Computed values

r2SCAN+rVV10 gives Ca4SbNTe (space group Cmcm, No. 63) an electrons per atom (filled shells, Te 5s) of 1.8, a band centre from the valence band top (filled shells, Te 5s) of -11.42 eV, an electrons per atom (filled shells, Te 5p) of 5.3 and a band centre from the valence band top (filled shells, Te 5p) of -3.10 eV.

r2SCAN+rVV10 gives La3ScSb2 (space group Immm) an electrons per atom (filled shells, La 5d) of 2.3, a band centre from the Fermi level (filled shells, La 5d) of -1.76 eV, an electrons per atom (filled shells, La 4f) of 0.1, a band centre from the Fermi level (filled shells, La 4f) of -1.53 eV, an electrons per atom (filled shells, Sc 3d) of 1.8 and a band centre from the Fermi level (filled shells, Sc 3d) of -1.17 eV.

r2SCAN+rVV10 gives C8H20AuClN4O2 (space group C2/c, No. 15) an electrons per atom (filled shells, C 2p) of 2.8, a band centre from the valence band top (filled shells, C 2p) of -4.99 eV, an electrons per atom (filled shells, O 2p) of 4.8, a band centre from the valence band top (filled shells, O 2p) of -3.78 eV, an electrons per atom (filled shells, Cl 3p) of 5.6 and a band centre from the valence band top (filled shells, Cl 3p) of -1.19 eV.

r²SCAN predicts that Sr3Pd4P4 (space group Pmmm) has an electrons per atom (filled shells, Pd 4d) of 9.3, a band centre from the Fermi level (filled shells, Pd 4d) of -3.24 eV, an electrons per atom (filled shells, P 3p) of 4.0 and a band centre from the Fermi level (filled shells, P 3p) of -3.48 eV.